First-principles data

TiAu4 in I4/m was studied in r²SCAN+rVV10+SOC (remark: doubtful: the average over energy may be far from the value at the Fermi level itself, and can even change the other way), where its density of states within about 0.2 eV of the Fermi level equals 0.611 states/eV per atom.

Within DFT (PBEsol), VTiGe2 in Pmm2, no. 25 is found to have a density of states within about 0.2 eV of the Fermi level of 0.636 states/eV per atom, a mean Fermi velocity of 4.020 10⁵ m/s, a shear modulus (Hill average) of 64.87 GPa, a Young's modulus (Hill average) of 170.0 GPa, a Poisson's ratio (Hill average) of 0.310 and a longitudinal speed of sound in a polycrystal of 5.871 km/s.

RuW2 in P-3m1, no. 164 (same cell size and shape as V2Ru) was studied in r2SCAN meta-GGA, where its density of states within about 0.2 eV of the Fermi level equals 0.867 states/eV per atom, its shear modulus (Hill average) equals 132.0 GPa, its Young's modulus (Hill average) equals 367.0 GPa, its elastic constant C11 equals 793.7 GPa, its elastic constant C12 equals 495.3 GPa and its elastic constant C13 equals 380.3 GPa.

SrRhIrGe2 in I-4m2 (+1% biaxial strain in the (110) plane) was studied in DFT (PBEsol), where its density of states within about 0.2 eV of the Fermi level equals 0.282 states/eV per atom, its energy relative to the unstrained cell equals 2.295 meV/atom and its mean in-plane stress, positive in tension equals 2.069 GPa.

Within WC, delta-niobium mononitride (pressure: 1.5 GPa) (remark: doubtful) is found to have a density of states within about 0.2 eV of the Fermi level of 0.450 states/eV per atom.

Within DFT-LDA, SnHgZr2 in P4/mmm, no. 123 is found to have a density of states within about 0.2 eV of the Fermi level of 0.755 states/eV per atom and a mean Fermi velocity of 4.095 10⁵ m/s.

GaTi2C MAX phase in P63/mmc, no. 194 (biaxially strained by +3% in the (11-20) plane) was studied in r2SCAN meta-GGA, where its density of states within about 0.2 eV of the Fermi level equals 0.330 states/eV per atom, its energy relative to the unstrained cell equals 24.30 meV/atom and its mean in-plane stress, positive in tension equals 9.214 GPa.

Within vdW-DF-cx, Ti2MgC in R-3m, no. 166 is found to have a density of states within about 0.2 eV of the Fermi level of 0.564 states/eV per atom and a mean Fermi velocity of 2.592 10⁵ m/s.

Pt3Fe5 in I4/mmm, no. 139 (same cell size and shape as Fe5Co3) was studied in r2SCAN meta-GGA, where its density of states within about 0.2 eV of the Fermi level equals 0.948 states/eV per atom, its spin polarisation near the Fermi level equals -75.66 %, its elastic constant C11 equals 551.4 GPa, its elastic constant C12 equals 229.8 GPa, its elastic constant C13 equals 477.1 GPa and its elastic constant C33 equals 326.7 GPa.

Within rVV10, AuHf3N in Pm-3m, no. 221 (+2% equibiaxial strain in (110), other strain components zero) is found to have a density of states within about 0.2 eV of the Fermi level of 0.583 states/eV per atom, an energy relative to the unstrained cell of 15.99 meV/atom and a mean in-plane stress, positive in tension of 6.989 GPa.

Rb3K2HgSb2 in R-3m was studied in r2SCAN meta-GGA, where its density of states within about 0.2 eV of the Fermi level equals 0.565 states/eV per atom.

Within DFT (PBEsol), CdIr2Ga2 in P4/mbm (on the lattice of MgIr2Ga2) is found to have a density of states within about 0.2 eV of the Fermi level of 0.255 states/eV per atom.

Ni4Co3Fe3 in P3m1, no. 156 was studied in r²SCAN+rVV10, where its density of states within about 0.2 eV of the Fermi level equals 0.824 states/eV per atom, its spin polarisation near the Fermi level equals -67.86 % and its largest spin moment on one atom equals 2.876 μB.

Within r2SCAN meta-GGA, MnNb2 in P-3m1, no. 164 is found to have a density of states within about 0.2 eV of the Fermi level of 0.730 states/eV per atom.

Within vdW-DF-cx, Ti3Nb2ZrGe2Si in Amm2, no. 38 (biaxially strained by +2.4% in the (010) plane) is found to have a density of states within about 0.2 eV of the Fermi level of 0.349 states/eV per atom.

Within r2SCAN meta-GGA, NiPd4Fe4 in I4/mmm, no. 139 is found to have a density of states within about 0.2 eV of the Fermi level of 0.871 states/eV per atom, a spin polarisation near the Fermi level of -71.38 % and a largest spin moment on one atom of 3.119 μB.

diyttrium carbide electride in R-3m, no. 166 (shear strain of +5.4% between the [0001] and [11-20] directions) was studied in DFT-LDA, where its density of states within about 0.2 eV of the Fermi level equals 0.948 states/eV per atom and its mean Fermi velocity equals 2.179 10⁵ m/s.

Within DFT-LDA, Nb2MoTe6 in C2/m (remark: doubtful) is found to have a density of states within about 0.2 eV of the Fermi level of 0.355 states/eV per atom.

InZr2N MAX phase (-1% uniaxial deformation along [0001]) was studied in r2SCAN meta-GGA, where its density of states within about 0.2 eV of the Fermi level equals 0.406 states/eV per atom, its energy relative to the unstrained cell equals 0.877 meV/atom and its uniaxial stress, positive in tension equals -1.770 GPa.

Mo3V in Fm-3m, no. 225 (pressure: 5 GPa) was studied in HISS, where its density of states within about 0.2 eV of the Fermi level equals 0.360 states/eV per atom and its mean Fermi velocity equals 8.582 10⁵ m/s.

Within r2SCAN meta-GGA, BiIrTi6 in Pm-3, no. 200 (pressure: 6 GPa) is found to have a density of states within about 0.2 eV of the Fermi level of 0.978 states/eV per atom.

Within HISS+SOC, Al4Ni2PtIr in R-3m, no. 166 is found to have a density of states within about 0.2 eV of the Fermi level of 0.280 states/eV per atom.

CoRu4WMo2 in C2/m, no. 12 (pressure: 2.5 GPa) was studied in r2SCAN meta-GGA, where its density of states within about 0.2 eV of the Fermi level equals 0.816 states/eV per atom.

Within r2SCAN meta-GGA, MgLa3O in Pm-3m is found to have a density of states within about 0.2 eV of the Fermi level of 0.723 states/eV per atom.